Simulation summary

At the BEEF-vdW on rev-vdW-DF2 geometries level, an ordered monolayer of the phosphonic acid C6H2F5O3P (R-PO(OH)2 → RPO3H* + ½ H2, R = pentafluorophenyl) on bare (110)-oriented tungsten surface (remark: not checked against measurements; a small difference, which magnifies errors) shows an incremental reaction energy per added molecule (2.83 → 3.54 nm⁻², negative if exothermic) of -3.6 eV and an incremental reaction energy per added molecule (3.54 → 4.04 nm⁻², negative if exothermic) of -2.2 eV.

According to optB88-vdW on rev-vdW-DF2 geometries, an ordered monolayer of the alcohol C8H18O (R-OH → RO* + H*, R = octyl, H* on a surface anion) on bare rutile GeO2(110) (remark: not checked against measurements; sensitive to the slab's thickness; a small difference, which magnifies errors; at one density or more, protons moved, so the layer isn't quite the equation's product) has an incremental reaction energy per added molecule (2.80 → 3.74 nm⁻², negative if exothermic) of -2.1 eV and an incremental reaction energy per added molecule (3.74 → 4.20 nm⁻², negative if exothermic) of -1.0 eV.